Calculated properties

Task: estimate the r2SCAN meta-GGA result for intermetallic Mg8Au2In (Imm2, No. 44).
Answer: unscreened Drude ħω_p 5.71 eV, unscreened plasma energy (minimum over polarisation directions) 5.50 eV, lowest volume plasmon energy E_p 10.91 eV, −ε′/ε″ (633 nm) 1.2, solar absorptance α_s (opaque) 24 % and visible light transmittance of a 10 nm film 19 %

Task: estimate the r2SCAN meta-GGA result for NpSiH (Cmcm, No. 63).
Answer: local magnetic moment on Np 3.17 Bohr magnetons and local magnetic moment on Si -0.05 Bohr magnetons

Task: estimate the r2SCAN+U result for barium niobium vanadium oxide (BaNbV2O8) (P-3m1, No. 164).
Answer: shortest V–O bond length 1.65 Å, shortest Nb–O bond length 1.99 Å and shortest Ba–O bond length 2.85 Å

Task: estimate the r2SCAN meta-GGA result for Co3Al (Fm-3m).
Answer: net magnetization 1.2 μB/atom